DFT results

| Formula | Symmetry | Theory | Result |
|---|---|---|---|
| tetragonal Fe(BC4N4)2·2H2O | I-42d | r2SCAN+rVV10 | nearest neighbours (O–H) 0.98 Å; nearest neighbours (C–N) 1.15 Å; nearest neighbours (B–C) 1.58 Å; nearest neighbours (Fe–O) 2.04 Å |
| orthorhombic LaHfCo6B4 | Pmmm | r2SCAN | nearest neighbours (Co–B) 2.03 Å; nearest neighbours (Hf–Co) 2.82 Å; nearest neighbours (La–Co) 2.92 Å |
| rhombohedral Ag3SnTe3 | R-3 | r2SCAN+rVV10 | nearest neighbours (Ag–Te) 2.81 Å; nearest neighbours (Sn–Te) 3.06 Å |
| orthorhombic Sr2Ag5Zn5 | Pmmm | r2SCAN | nearest neighbours (Ag–Zn) 2.72 Å; nearest neighbours (Zn–Zn) 2.73 Å; nearest neighbours (Sr–Ag) 3.13 Å |